LAK + Landauer transport predicts that W at the Σ9 (221)[1$\bar{1}$0] symmetric tilt boundary in face-centred cubic Ir (taking the place of iridium atoms, 2.25 solute atoms per square nanometre) (remark: the same calculation in r2SCAN missed its lab check on pure metals' clean boundaries; may not be converged) has a specific resistance added to the clean boundary's of 0.133 fΩ m², a specific resistance of 0.807 fΩ m², a mean electron reflection probability of 60.9 % and a Landauer conductance per area of 0.7541 ×10¹⁵ S/m².

LAK + Landauer transport gives Sn at the (10$\bar{1}$3)[1$\bar{2}$10] symmetric tilt grain boundary in hcp Ru (taking the place of ruthenium atoms, 1.5 solute atoms per square nanometre) (remark: the same calculation in r2SCAN missed its lab check on pure metals' clean boundaries; may not be converged) a specific resistance added to the clean boundary's of 0.121 fΩ m², a specific resistance of 0.440 fΩ m², a mean electron reflection probability of 43.8 % and a Landauer conductance per area of 0.9954 ×10¹⁵ S/m².

r²SCAN + Landauer transport predicts that Cl at the Σ3 (111)[1$\bar{1}$0] symmetric tilt grain boundary in bcc W (interstitial segregant, 5.75 atoms/nm² of boundary) (remark: this method missed its lab check on pure metals' clean boundaries; the functionals differ widely on the added resistance; may not be converged) has a specific resistance added to the clean boundary's of 0.26 fΩ m², a specific resistance of 1.73 fΩ m², a mean electron reflection probability of 59.3 % and a Landauer conductance per area of 0.3437 ×10¹⁵ S/m².

r²SCAN + Landauer transport predicts that the Σ7 (321) symmetric tilt boundary about [$\bar{1}$11] in CsCl-type RuAl with copper in place of ruthenium (solute coverage 1.0 atoms/nm²) (remark: this method missed its lab check on pure metals' clean boundaries; may not be converged) has a specific resistance added to the clean boundary's of -0.15 fΩ m², a specific resistance of 0.970 fΩ m², a mean electron reflection probability of 57.0 % and a Landauer conductance per area of 0.5878 ×10¹⁵ S/m².